First-principles data

* low-density amorphous InGaZnO₄ (5.24 g/cm³), O atom (bonded to 2 In and 1 Ga; to 3 In and 1 Ga without the defect; 3.12 Å from the defect) at an O vacancy holding one H (charge +1; as H on metal; the missing O was bonded to 1 In, 2 Ga and 1 Zn; nearest metals Ga at 2.0 Å, Ga at 2.0 Å, Zn at 2.1 Å, In at 2.4 Å and Zn at 3.7 Å): r²SCAN (remark: such values missed their lab check; a learned potential made the glass; the structure isn't a minimum in HSE06) C_Q (e²qQ/h) of ¹⁷O 3.72 MHz, asymmetry η_Q of the quadrupole coupling tensor 0.59
* amorphous SiO2 with 4.1 Si-CH3 per nm², etch step (*O)2Si(CH3)2 + HF(g) + H2O(g) → (*O)2SiF(CH3) + CH4(g) + H2O(g) (HF replacing CH3, with H2O as the proton's relay), at the Si that starts bonded to O at 1.64, O at 1.65, C at 1.84 and C at 1.85 Å, whose 1.85 Å bond breaks, 1.45 nm² cell: HSE06-D3(BJ)//r2SCAN+rVV10 with a CCSD(T) cluster correction (remark: not checked against measurements; one patch of a glass that a learned potential made; one site of one small amorphous model) total adsorption energy of the two co-adsorbed reactants (negative for exothermic adsorption) -0.86 eV